Calculations on the point defect Br_N in δ1-molybdenum mononitride (doped with 12.5% bromine) with r²SCAN yield an a-axis lattice constant of 2.974 Å, a unit cell dimension c of 2.921 Å, a ⟨dNN⟩ (dopant site, 6-fold coordination) of 2.502 Å and a volume change per atom of 11.07 %.